| Compound | System | Method | Remark | Sublimation entropy ΔS_sub at 298 K and 1 bar [J/(mol K)] |
|---|---|---|---|---|
| formation of gas-phase Yb₂(C₅H₅)₄(NH₂)₂ from crystalline Yb₂(C₅H₅)₄(NH₂)₂ | molecular crystal, space group I222 | rev-vdW-DF2 | this method missed its lab check on differences between like compounds; probably too high, as the crystal has no thermal expansion or disorder | 219 |